First-principles data

- RbSrSbS4 (space group P2_1/m): r²SCAN+rVV10 electron effective mass m_n* (density of states) 0.85 m0, N_c at 300 K 2e+19 cm^-3, ΔE to next CB 0.12 eV, effective mass (holes) 0.86 m0, m*_DOS,h 2.8 m0, valence-band effective DOS at 300 K 1.2e+20 cm^-3
- Y-Cu-Ga-Sn compound Y3CuGa3Sn2 (space group P-62m): DFT (r2SCAN) Ga-site V_zz -5.17 ×10²¹ V/m², Ga-site field-gradient asymmetry parameter 0.90, absolute value of eQV_zz/h at the gallium nucleus 21.4 MHz, position of the highest-frequency peak in the gallium NQR spectrum 12.0 MHz, Sn-site V_zz -16.9 ×10²¹ V/m², Sn-site field-gradient asymmetry parameter 0.00